Calculated properties

* TiHfN in P3m1: PET-OMat-S (machine-learned potential) K_0 161 GPa
* Sc3Au2Al3Zn in Cm: MACE-MPA-0 (machine-learned potential) K_0 85 GPa
* Cs5AuP2 in R-3m: r²SCAN K_0 19 GPa
* silicon disulfide in C2/c: PET-OMat-S+D3(BJ) (machine-learned potential) K_0 18 GPa